Computed values

Compound & Symmetry & Case & Theory & Remark & Result & measured \\
\hline
Sc2NF & P63/mmc & - & DFT-r2SCAN & - & shear modulus μ 46 GPa; Young's modulus 122 GPa & - \\
Tl3BeCl5 & I4/mcm & - & r²SCAN+rVV10 & - & volumetric mass density 5.64 g cm⁻³; formation energy ΔE_cp relative to the most competing phases -4 meV/atom; cohesive energy per atom 3.35 eV per atom & - \\
K17Na12 & I-43m & - & DFT-r2SCAN & - & volume per atom 59 Å³ per atom & - \\
Mo4TaZr3C8 & P63/mmc & - & DFT-r2SCAN & - & compression modulus 305 GPa & - \\
ordered Cs0.5Rb0.5BaHfTaO6 & Amm2 & - & DFT-r2SCAN & - & volume per atom 15 Å³ per atom & - \\
T2-Al2MgC2 & - & - & G0W0@r²SCAN & - & minimum direct band gap E_g (G0W0 on r2SCAN) 4.08 eV; E_g,dir − E_g (G0W0 on r2SCAN) 1.34 eV & - \\
Mo2GaBi3O12 & P-4 & - & DFT-HSE06 & - & theoretical band gap 3.6 eV & - \\
Cu3Ir8Ta5Ti3Si8 (021) surface & Amm2 & - & DFT-r2SCAN & may be polar & surface energy 2.0 J m-2 & - \\
Tb2BaS4 & Pnma & - & DFT-r2SCAN & - & shear modulus μ 34 GPa; Young's modulus 87 GPa & - \\
Pd5Ge2 & C2/c & - & DFT-r2SCAN & - & net magnetic moment μ 0.0 μB per atom & - \\
Sn2Cs2O3 & I213 & - & DFT-r2SCAN & - & volumetric mass density 4.98 g cm⁻³; formation energy ΔE_cp relative to the most competing phases 10 meV/atom; cohesive energy per atom 3.89 eV per atom & Sn2Cs2O3 (orthorhombic, Pnma): density 4.84 g/cm³ \\
Sc3C2 & P2/m & - & DFT-r2SCAN & - & volumetric mass density 3.31 g cm⁻³; formation energy ΔE_cp relative to the most competing phases 59 meV/atom; cohesive energy per atom 6.03 eV per atom; DOS at the Fermi level 0.20 per eV per atom & - \\
SiC (010) surface & Pbam & against: water & band alignment in G0W0 (on r²SCAN's bands) & - & ionization energy (G0W0) 6.75 eV; depth of the G0W0 quasiparticle conduction band edge below the vacuum level 3.16 eV; CBM energy above the H⁺/H₂ redox level at pH 7 (G₀W₀) 0.87 eV; G0W0 driving force for oxygen evolution at pH 7 1.49 eV; limiting driving force for water splitting at pH 7 on the most stable surface (G0W0) 0.87 eV & SiC (6H, P63mc): electron affinity 3.7 eV (300 K); SiC (cubic, F-43m): ionisation energy 7 eV (photoemission threshold) \\
Co2ScO2(BO3) & Pbam & - & DFT-r2SCAN & - & volumetric mass density 4.65 g cm⁻³; formation energy ΔE_cp relative to the most competing phases 53 meV/atom; cohesive energy per atom 6.06 eV per atom & - \\
half-Heusler IrTaGe & - & - & DFT-r2SCAN & - & clamped-ion permittivity ε_∞ computed with the r2SCAN functional 16.47 & - \\
Sn3AuRh & R3m & - & DFT-r2SCAN & - & volumetric mass density 9.62 g cm⁻³; cohesive energy per atom 3.94 eV per atom; DOS at the Fermi level 0.377 per eV per atom & - \\
WTa3Se8 & Cm & compare: mixture & RPBE against the same mixture relaxed again & - & RPBE energy relative to the mixture of competing phases 0.0 meV/atom & - \\
Cd4Hg3Se4S3 & I-4m2 & - & r²SCAN+rVV10 & - & shear modulus μ 14 GPa; Young's modulus 38 GPa & - \\
Cd2TeS & P3m1 & - & r²SCAN+rVV10 & - & theoretical band gap 0.5 eV & - \\
Pt4Fe2Cr & I4/mmm & - & DFT-r2SCAN & - & volume per atom 14 Å³ per atom & - \\
Sn2W3Sc6C6 & P-31m & - & DFT-r2SCAN & - & volumetric mass density 7.21 g cm⁻³; formation energy ΔE_cp relative to the most competing phases 55 meV/atom; cohesive energy per atom 6.44 eV per atom; DOS at the Fermi level 0.30 per eV per atom & - \\
Pd7AgO12 & P2/m & - & DFT-r2SCAN & - & shear modulus μ 55 GPa; Young's modulus 150 GPa & - \\
MgGa26N27 & F-43m & neutral N vacancy & DFT-r2SCAN & - & ΔM_tot per vacancy 0.00 Bohr magnetons & - \\
ZnZr3 & Pm-3n & - & DFT-r2SCAN & - & shear modulus μ 54 GPa; Young's modulus 138 GPa & - \\
GaNiLa (101) surface & Pnma & no spin & DFT-r2SCAN & - & surface energy 0.9 J m-2 & - \\
NbCuSe2 & Pnnm & compare: mixture & DFT-PBEsol & - & PBEsol band gap 0.00 eV & - \\
BiAl2Pd2Ir & P4/nmm & - & DFT-r2SCAN & - & enthalpy of formation -0.7 eV per atom & - \\
CuBa2P & P63/mmc & - & r²SCAN+rVV10 & - & E_exf 49.2 meV Å⁻²; non-dispersion part of the exfoliation energy 39.2 meV Å⁻² & - \\
Sc3AsS3 & Pm-3m & - & DFT-HSE06 & - & theoretical band gap 0.5 eV & - \\
AlTi & C2/m & - & DFT-r2SCAN & - & volume per atom 16 Å³ per atom & - \\
ordered Ga0.5Al0.5BO3 & P2/c & neutral oxygen vacancy defect & DFT-r2SCAN & - & ΔM_tot per vacancy 0.00 Bohr magnetons & - \\
Pt44La15B16 & P4/mmm & - & DFT-r2SCAN & - & shear modulus μ 55 GPa; Young's modulus 148 GPa & - \\